crystal  symmetry  case  method  result
NaCuTe  #129  -  HSE06  theoretical E$_{g}$^dir 1.74 eV
BeGeAsP  #9  palladium atom occupying a germanium lattice site ($\mathrm{Pd_{Ge}}$)  the study of a defect (r²SCAN, against HSE06's band edges)  energy of formation of the defect with the Fermi energy at the gap centre, in the growth limit that favours it 2.12 eV